Simulation summary

Task: estimate the DFT (r2SCAN) result for ZrTiMoMn3 [P63mc].
Answer: volume per atom 15.6 Å3/atom

Q: What does DFT (r2SCAN) give for the (01-12) surface of V2Cr2GaAl [P3m1]?
A: The surface formation energy is 2.03 J/m².

Q: What does r2SCAN+U give for FeTiO3F [P21]?
A: The B0 is 181 GPa.

Task: estimate the DFT (r2SCAN) result for Mg4In14Sb17 [Cm].
Answer: volume per atom 34.3 Å3/atom